Computed values

Formula  Case  Functional  Remark  Result
non-crystalline InGaZnO4  In atom (bonded to 5 O; to 6 O without the defect; 2.73 Å from the defect) at interstitial H (charge +1; as a hydroxyl; nearest metals Ga at 2.5 Å, In at 2.6 Å, In at 2.7 Å, In at 2.9 Å and Ga at 2.9 Å)  LAK on r2SCAN geometries  such values missed their lab check, which had only other elements; a learned potential made the glass; includes a lasting rearrangement of the glass  ¹¹⁵In C_Q 111 MHz
amorphous In-Ga-Zn oxide (In:Ga:Zn = 5:1:6)  In atom (bonded to 6 O; to 5 O without the defect; 3.56 Å from the defect) at an O vacancy holding one H (charge -1; as H on metal; the missing O was bonded to 3 In; nearest metals In at 1.9 Å, In at 2.2 Å, In at 2.4 Å, In at 2.5 Å and Ga at 3.6 Å)  LAK on r2SCAN geometries  such values missed their lab check, which had only other elements; a learned potential made the glass; it may ionize in a larger cell; metals trap two of the electrons, and in HSE06 such forms are almost never as stable as charge +1; includes a lasting rearrangement of the glass  ¹¹⁵In C_Q -123 MHz
amorphous mixed oxide of indium, gallium and zinc in the atomic proportions 3:1:2  In atom (with a share of the trapped electrons; neighbours O at 2.07, 2.22 and 2.39 Å; nearest metal Zn at 2.75 Å; 1.7 Å from the defect) at an O vacancy (charge 0; the missing O was bonded to 1 In, 2 Ga and 1 Zn; nearest metals In at 1.7 Å, Ga at 2.0 Å, Zn at 2.1 Å, Ga at 2.2 Å and In at 3.7 Å)  r²SCAN  such values missed their lab check, which had only other elements; a learned potential made the glass; it may ionize in a larger cell  ¹¹⁵In C_Q -417 MHz; EFG asymmetry parameter η 0.51
amorphous In-Ga-Zn oxide (In:Ga:Zn = 3:1:1)  In atom (bonded to 4 O; 3.21 Å from the defect) at an O vacancy holding two H (charge +2; as one H on metal and a hydroxyl; the missing O was bonded to 3 In and 1 Ga; nearest metals Ga at 1.7 Å, In at 2.3 Å, In at 2.6 Å, In at 2.9 Å and In at 3.3 Å)  LAK on r2SCAN geometries  such values missed their lab check, which had only other elements; a learned potential made the glass  ¹¹⁵In C_Q 239 MHz
amorphous ternary oxide containing indium and zinc in a mole ratio of 5 to 1  In atom (bonded to 4 O; 3.47 Å from the defect) at interstitial H (charge -1; as H on metal; nearest metals Zn at 1.6 Å, In at 1.9 Å, In at 2.9 Å, Zn at 3.1 Å and In at 3.5 Å)  r²SCAN  such values missed their lab check, which had only other elements; a learned potential made the glass; usually not the lowest form at this charge; the sign means little, as η is near 1  ¹¹⁵In C_Q 325 MHz; EFG asymmetry parameter η 0.92
amorphous In-Ga-Zn oxide (In:Ga:Zn = 2:2:1)  In atom (bonded to 5 O at 2.05 to 2.24 Å), defect-free, quenched sample 2  HSE06 on r2SCAN geometries  such values missed their lab check, which had only other elements; a learned potential made the glass; the sign means little, as η is near 1  ¹¹⁵In C_Q -163 MHz
amorphous mixed oxide of indium, gallium and zinc in the atomic proportions 10:1:1  In atom (neighbours O at 2.15, 2.17, 2.18, 2.18, 2.22 and 2.22 Å; nearest metal In at 3.14 Å; 2.91 Å from the defect) at interstitial H (charge +1; as a hydroxyl; nearest metals In at 2.5 Å, In at 2.6 Å, In at 2.8 Å, In at 2.9 Å and In at 2.9 Å)  HSE06 on r2SCAN geometries  such values missed their lab check, which had only other elements; a learned potential made the glass; the structure isn't a minimum in HSE06; includes a lasting rearrangement of the glass; the sign means little, as η is near 1  ¹¹⁵In C_Q 85 MHz; EFG asymmetry parameter η 0.96
amorphous In-Ga oxide (In:Ga = 2:1)  In atom (bonded to 6 O at 2.14 to 2.55 Å), defect-free, quenched sample 1  LAK on r2SCAN geometries  such values missed their lab check, which had only other elements; a learned potential made the glass  ¹¹⁵In C_Q -152 MHz
amorphous mixed oxide of indium, gallium and zinc in the atomic proportions 2:1:1  In atom (bonded to 6 O at 2.08 to 2.34 Å), melt-quench model no. 2, without defects  r²SCAN  such values missed their lab check, which had only other elements; a learned potential made the glass  ¹¹⁵In C_Q -168 MHz; EFG asymmetry parameter η 0.66
amorphous In-Ga oxide (In:Ga = 1:2)  In atom (bonded to 5 O; 2.49 Å from the defect) at interstitial H (charge -1; as a hydroxyl; nearest metals Ga at 2.4 Å, In at 2.5 Å, In at 2.8 Å, Ga at 2.9 Å and Ga at 3.0 Å)  HSE06 on r2SCAN geometries  such values missed their lab check, which had only other elements; a learned potential made the glass; it may ionize in a larger cell; metals trap two of the electrons, and in HSE06 such forms are almost never as stable as charge +1  ¹¹⁵In C_Q -360 MHz
amorphous mixed oxide of indium, gallium and zinc in the atomic proportions 1:3:2  In atom (bonded to 6 O at 2.11 to 2.28 Å), melt-quench model no. 5, without defects  HSE06 on r2SCAN geometries  such values missed their lab check, which had only other elements; a learned potential made the glass  ¹¹⁵In C_Q 123 MHz
amorphous mixed oxide of indium, gallium and zinc in the atomic proportions 5:1:3  In atom (bonded to 5 O and 1 H; to 6 O without the defect; 1.99 Å from the defect) at an O vacancy holding two H (charge +2; as one H on metal and a hydroxyl; the missing O was bonded to 2 In and 1 Zn; nearest metals In at 2.0 Å, In at 2.1 Å, Zn at 2.3 Å, In at 3.2 Å and Zn at 3.3 Å)  HSE06 on r2SCAN geometries  such values missed their lab check, which had only other elements; a learned potential made the glass; the sign means little, as η is near 1  ¹¹⁵In C_Q -112 MHz
amorphous ternary oxide containing indium and gallium in a mole ratio of 3 to 1  In atom (bonded to 5 O; to 6 O without the defect; 2.50 Å from the defect) at an O vacancy holding one H (charge +1; as H on metal; the missing O was bonded to 3 In and 1 Ga; nearest metals In at 2.1 Å, In at 2.4 Å, In at 2.5 Å, Ga at 3.2 Å and Ga at 3.4 Å)  HSE06 on r2SCAN geometries  such values missed their lab check, which had only other elements; a learned potential made the glass; includes a lasting rearrangement of the glass; the sign means little, as η is near 1  ¹¹⁵In C_Q 304 MHz
amorphous In-Ga-Zn oxide (In:Ga:Zn = 1:2:1)  In atom (bonded to 5 O; 3.99 Å from the defect) at interstitial H (charge -1; as a hydroxyl; nearest metals In at 2.6 Å, Ga at 2.6 Å, In at 2.6 Å, Ga at 2.9 Å and Ga at 3.3 Å)  r²SCAN  such values missed their lab check, which had only other elements; a learned potential made the glass; metals trap two of the electrons, and in HSE06 such forms are almost never as stable as charge +1; includes a lasting rearrangement of the glass  ¹¹⁵In C_Q -159 MHz; EFG asymmetry parameter η 0.65
non-crystalline In2O3  In atom (bonded to 6 O; to 5 O without the defect; 2.71 Å from the defect) at interstitial H (charge -1; as a hydroxyl; nearest metals In at 2.7 Å, In at 2.9 Å, In at 2.9 Å, In at 3.0 Å and In at 3.2 Å)  LAK on r2SCAN geometries  such values missed their lab check, which had only other elements; a learned potential made the glass; the structure isn't a minimum in HSE06; it may ionize in a larger cell; metals trap two of the electrons, and in HSE06 such forms are almost never as stable as charge +1; includes a lasting rearrangement of the glass  ¹¹⁵In C_Q 146 MHz
amorphous ternary oxide containing indium and gallium in a mole ratio of 1 to 1  In atom (with a share of the trapped electrons; neighbours O at 2.18, 2.22, 2.34, 2.35 and 2.51 Å; nearest metal Ga at 3.11 Å; 2.2 Å from the defect) at an O vacancy holding one H (charge -1; as H on metal; the missing O was bonded to 1 In and 2 Ga; nearest metals Ga at 1.9 Å, Ga at 2.0 Å, In at 2.2 Å, In at 3.1 Å and Ga at 3.2 Å)  HSE06 on r2SCAN geometries  such values missed their lab check, which had only other elements; a learned potential made the glass; it may ionize in a larger cell; metals trap two of the electrons, and in HSE06 such forms are almost never as stable as charge +1  ¹¹⁵In C_Q -206 MHz; EFG asymmetry parameter η 0.23
amorphous mixed oxide of indium, gallium and zinc in the atomic proportions 4:2:3  In atom (bonded to 5 O; 3.55 Å from the defect) at an O vacancy (charge 0; the missing O was bonded to 1 In, 1 Ga and 1 Zn; nearest metals Ga at 1.5 Å, In at 1.7 Å, Zn at 2.3 Å, In at 3.2 Å and Zn at 3.4 Å)  r²SCAN  such values missed their lab check, which had only other elements; a learned potential made the glass  ¹¹⁵In C_Q 190 MHz; EFG asymmetry parameter η 0.80
amorphous mixed oxide of indium, gallium and zinc in the atomic proportions 2:1:2  In atom (bonded to 4 O; to 5 O without the defect; 3.72 Å from the defect) at interstitial H (charge -1; as H on metal; nearest metals Ga at 1.7 Å, Ga at 1.8 Å, In at 2.7 Å, Zn at 3.0 Å and Ga at 3.3 Å)  HSE06 on r2SCAN geometries  such values missed their lab check, which had only other elements; a learned potential made the glass; usually not the lowest form at this charge  ¹¹⁵In C_Q -201 MHz
amorphous ternary oxide containing indium and zinc in a mole ratio of 2 to 1  In atom (bonded to 5 O; 2.83 Å from the defect) at interstitial H (charge -1; as H on metal; nearest metals Zn at 1.7 Å, In at 2.0 Å, Zn at 2.7 Å, In at 2.8 Å and In at 3.2 Å)  HSE06 on r2SCAN geometries  such values missed their lab check, which had only other elements; a learned potential made the glass; usually not the lowest form at this charge; the sign means little, as η is near 1  ¹¹⁵In C_Q 158 MHz
amorphous mixed oxide of indium, gallium and zinc in the atomic proportions 2:1:3  In atom (bonded to 5 O; 3.65 Å from the defect) at an O vacancy holding two H (charge 0; as two H on metals; the missing O was bonded to 1 In, 1 Ga and 2 Zn; nearest metals Ga at 1.9 Å, Zn at 2.1 Å, Zn at 2.1 Å, In at 2.4 Å and Zn at 3.3 Å)  HSE06 on r2SCAN geometries  such values missed their lab check, which had only other elements; a learned potential made the glass; the sign means little, as η is near 1  ¹¹⁵In C_Q 166 MHz
amorphous mixed oxide of indium, gallium and zinc in the atomic proportions 1:3:6  In atom (bonded to 6 O; 3.57 Å from the defect) at interstitial H (charge -1; as H on metal; nearest metals Ga at 1.6 Å, Zn at 2.0 Å, Zn at 2.1 Å, Zn at 3.2 Å and Zn at 3.3 Å)  r²SCAN  such values missed their lab check, which had only other elements; a learned potential made the glass; usually not the lowest form at this charge  ¹¹⁵In C_Q 324 MHz; EFG asymmetry parameter η 0.08
amorphous mixed oxide of indium, gallium and zinc in the atomic proportions 4:1:1  In atom (bonded to 6 O; 2.11 Å from the defect) at an O vacancy (charge +2; the missing O was bonded to 3 In and 1 Ga; nearest metals Ga at 1.6 Å, In at 2.1 Å, In at 2.5 Å, In at 2.8 Å and In at 3.3 Å)  r²SCAN  such values missed their lab check, which had only other elements; a learned potential made the glass  ¹¹⁵In C_Q -115 MHz; EFG asymmetry parameter η 0.48
amorphous mixed oxide of indium, gallium and zinc in the atomic proportions 1:4:1  In atom (bonded to 6 O at 2.10 to 2.34 Å), melt-quench model no. 1, without defects  LAK on r2SCAN geometries  such values missed their lab check, which had only other elements; a learned potential made the glass  ¹¹⁵In C_Q -196 MHz
amorphous ternary oxide containing indium and zinc in a mole ratio of 1 to 3  In atom (bonded to 6 O; 3.55 Å from the defect) at an O vacancy holding one H (charge +1; as H on metal; the missing O was bonded to 1 In and 3 Zn; nearest metals Zn at 1.9 Å, Zn at 1.9 Å, Zn at 2.5 Å, In at 2.7 Å and In at 3.3 Å)  HSE06 on r2SCAN geometries  such values missed their lab check, which had only other elements; a learned potential made the glass; the structure isn't a minimum in HSE06  ¹¹⁵In C_Q 96 MHz
amorphous ternary oxide containing indium and zinc in a mole ratio of 1 to 2  In atom (bonded to 5 O; 3.97 Å from the defect) at an O vacancy (charge +2; the missing O was bonded to 4 In; nearest metals In at 2.4 Å, In at 2.4 Å, In at 2.5 Å, In at 2.7 Å and Zn at 3.0 Å)  r²SCAN  such values missed their lab check, which had only other elements; a learned potential made the glass; the structure isn't a minimum in HSE06  ¹¹⁵In C_Q 247 MHz; EFG asymmetry parameter η 0.73
amorphous ternary oxide containing indium and zinc in a mole ratio of 1 to 1  In atom (bonded to 6 O; 3.94 Å from the defect) at interstitial H (charge +1; as a hydroxyl; nearest metals Zn at 2.4 Å, In at 2.5 Å, Zn at 2.6 Å, In at 2.6 Å and In at 2.7 Å)  HSE06 on r2SCAN geometries  such values missed their lab check, which had only other elements; a learned potential made the glass  ¹¹⁵In C_Q 157 MHz
amorphous In-Ga-Zn oxide (In:Ga:Zn = 1:1:4)  In atom (bonded to 6 O at 2.12 to 2.57 Å), defect-free, quenched sample 4  r²SCAN  such values missed their lab check, which had only other elements; a learned potential made the glass  ¹¹⁵In C_Q 236 MHz; EFG asymmetry parameter η 0.43